Simulation summary

orthorhombic YPd in Cmcm, r2SCAN structure, axes a < c < b; r2SCAN + SOC + Boltzmann transport with a constant mean free path (remark: the same calculation in r2SCAN missed its lab check; the mean Hall coefficient's sign depends on the scattering that is assumed; so anisotropic that a polycrystal's value can lie far from the mean); normal Hall coefficient at 295 K (low field along a, negative for n-type conduction) -0.124 ×10⁻¹⁰ m³/C; 295 K ordinary Hall coeff. (low field, B along b, − for electrons, + for holes) 0.456 ×10⁻¹⁰ m³/C; initial slope dρ_H/dB of the ordinary Hall resistivity at 295 K for B ∥ c (negative if electron-like) 0.192 ×10⁻¹⁰ m³/C; direction-averaged ordinary low-field Hall coefficient RH at 295 K (negative for electrons) 0.175 ×10⁻¹⁰ m³/C
tetragonal Nb5Ga3 in I4/mcm, r2SCAN structure; r2SCAN + Boltzmann transport with a constant relaxation time (remark: this method missed its lab check on Hall coefficients for a constant mean free path; a component's sign depends on the scattering that is assumed; may not be converged; so anisotropic that a polycrystal's value can lie far from the mean); normal Hall coefficient at 295 K (low field along a, negative for n-type conduction) 3.29 ×10⁻¹⁰ m³/C; initial slope dρ_H/dB of the ordinary Hall resistivity at 295 K for B ∥ c (negative if electron-like) 0.796 ×10⁻¹⁰ m³/C; direction-averaged ordinary low-field Hall coefficient RH at 295 K (negative for electrons) 2.46 ×10⁻¹⁰ m³/C
AgSbTe2 in R-3m, r2SCAN structure; HSE06 + Boltzmann transport with a constant relaxation time (remark: the same calculation in r2SCAN missed its lab check on Hall coefficients for a constant mean free path; without dispersion, so weakly bound layers or chains may lie too far apart; the lattice has imaginary phonons at 295 K in one or more functionals; the mean Hall coefficient's sign depends on the scattering that is assumed); normal Hall coefficient at 295 K (low field along a, negative for n-type conduction) -78.0 ×10⁻¹⁰ m³/C; initial slope dρ_H/dB of the ordinary Hall resistivity at 295 K for B ∥ c (negative if electron-like) -53.4 ×10⁻¹⁰ m³/C; direction-averaged ordinary low-field Hall coefficient RH at 295 K (negative for electrons) -69.8 ×10⁻¹⁰ m³/C
orthorhombic La5Ni2Al3 in Cmcm, r2SCAN structure, axes b < c < a; HSE06 + Boltzmann transport with a constant relaxation time (remark: the same calculation in r2SCAN missed its lab check on Hall coefficients for a constant mean free path; the mean Hall coefficient's sign depends on the scattering that is assumed); normal Hall coefficient at 295 K (low field along a, negative for n-type conduction) -0.035 ×10⁻¹⁰ m³/C; 295 K ordinary Hall coeff. (low field, B along b, − for electrons, + for holes) -8.92 ×10⁻¹⁰ m³/C; initial slope dρ_H/dB of the ordinary Hall resistivity at 295 K for B ∥ c (negative if electron-like) 3.71 ×10⁻¹⁰ m³/C; direction-averaged ordinary low-field Hall coefficient RH at 295 K (negative for electrons) -1.75 ×10⁻¹⁰ m³/C
orthorhombic NbPd2 in Immm, r2SCAN structure, axes a < b < c; PBEsol + Boltzmann transport with a constant mean free path (remark: the same calculation in r2SCAN missed its lab check; the mean Hall coefficient's sign depends on the scattering that is assumed; so anisotropic that a polycrystal's value can lie far from the mean); normal Hall coefficient at 295 K (low field along a, negative for n-type conduction) 0.007 ×10⁻¹⁰ m³/C; 295 K ordinary Hall coeff. (low field, B along b, − for electrons, + for holes) -0.994 ×10⁻¹⁰ m³/C; initial slope dρ_H/dB of the ordinary Hall resistivity at 295 K for B ∥ c (negative if electron-like) 0.787 ×10⁻¹⁰ m³/C; direction-averaged ordinary low-field Hall coefficient RH at 295 K (negative for electrons) -0.067 ×10⁻¹⁰ m³/C
SrZn5 in P6/mmm, r2SCAN structure; HSE06 + Boltzmann transport with a constant mean free path (remark: the same calculation in r2SCAN missed its lab check); normal Hall coefficient at 295 K (low field along a, negative for n-type conduction) 1.74 ×10⁻¹⁰ m³/C; initial slope dρ_H/dB of the ordinary Hall resistivity at 295 K for B ∥ c (negative if electron-like) 0.240 ×10⁻¹⁰ m³/C; direction-averaged ordinary low-field Hall coefficient RH at 295 K (negative for electrons) 1.24 ×10⁻¹⁰ m³/C
L10 PdHg, r2SCAN structure; r2SCAN + Boltzmann transport with a constant relaxation time (remark: this method missed its lab check on Hall coefficients for a constant mean free path); normal Hall coefficient at 295 K (low field along a, negative for n-type conduction) -0.653 ×10⁻¹⁰ m³/C; initial slope dρ_H/dB of the ordinary Hall resistivity at 295 K for B ∥ c (negative if electron-like) 0.908 ×10⁻¹⁰ m³/C; direction-averaged ordinary low-field Hall coefficient RH at 295 K (negative for electrons) -0.133 ×10⁻¹⁰ m³/C
orthorhombic Zr2CuSi4 in Cmcm, r2SCAN structure, axes c < a < b; LAK + Boltzmann transport with a constant relaxation time (remark: the same calculation in r2SCAN missed its lab check on Hall coefficients for a constant mean free path; a component's sign depends on the scattering that is assumed; so anisotropic that a polycrystal's value can lie far from the mean); normal Hall coefficient at 295 K (low field along a, negative for n-type conduction) 7.88 ×10⁻¹⁰ m³/C; 295 K ordinary Hall coeff. (low field, B along b, − for electrons, + for holes) -0.411 ×10⁻¹⁰ m³/C; initial slope dρ_H/dB of the ordinary Hall resistivity at 295 K for B ∥ c (negative if electron-like) 11.8 ×10⁻¹⁰ m³/C; direction-averaged ordinary low-field Hall coefficient RH at 295 K (negative for electrons) 6.42 ×10⁻¹⁰ m³/C
tetragonal YIrSi3 in I4mm, r2SCAN structure; LAK + Boltzmann transport with a constant relaxation time (remark: the same calculation in r2SCAN missed its lab check on Hall coefficients for a constant mean free path); normal Hall coefficient at 295 K (low field along a, negative for n-type conduction) 0.877 ×10⁻¹⁰ m³/C; initial slope dρ_H/dB of the ordinary Hall resistivity at 295 K for B ∥ c (negative if electron-like) 1.62 ×10⁻¹⁰ m³/C; direction-averaged ordinary low-field Hall coefficient RH at 295 K (negative for electrons) 1.12 ×10⁻¹⁰ m³/C
rock-salt SnP in Fm-3m, r2SCAN structure; HSE06 + Boltzmann transport with a constant relaxation time (remark: the same calculation in r2SCAN missed its lab check on Hall coefficients for a constant mean free path); initial slope dρ_H/dB of the ordinary Hall resistivity at 295 K (negative if electron-like) -1.92 ×10⁻¹⁰ m³/C
tetragonal NaAlSi in P4/nmm, r2SCAN structure; LAK + Boltzmann transport with a constant mean free path (remark: the same calculation in r2SCAN missed its lab check; a component's sign depends on the scattering that is assumed; so anisotropic that a polycrystal's value can lie far from the mean); normal Hall coefficient at 295 K (low field along a, negative for n-type conduction) 339 ×10⁻¹⁰ m³/C; initial slope dρ_H/dB of the ordinary Hall resistivity at 295 K for B ∥ c (negative if electron-like) -12.6 ×10⁻¹⁰ m³/C; direction-averaged ordinary low-field Hall coefficient RH at 295 K (negative for electrons) 222 ×10⁻¹⁰ m³/C
CaRh2P2 in I4/mmm, r2SCAN structure; PBEsol + Boltzmann transport with a constant mean free path (remark: the same calculation in r2SCAN missed its lab check; so anisotropic that a polycrystal's value can lie far from the mean); normal Hall coefficient at 295 K (low field along a, negative for n-type conduction) 0.910 ×10⁻¹⁰ m³/C; initial slope dρ_H/dB of the ordinary Hall resistivity at 295 K for B ∥ c (negative if electron-like) 2.23 ×10⁻¹⁰ m³/C; direction-averaged ordinary low-field Hall coefficient RH at 295 K (negative for electrons) 1.35 ×10⁻¹⁰ m³/C